{"compound": "Cr₆WO₁₂", "space_group": "R3̄, rhombohedral", "method": "PBE+U", "lattice parameter along the a axis [Å]": 11.39, "lattice constant c [Å]": 7.510}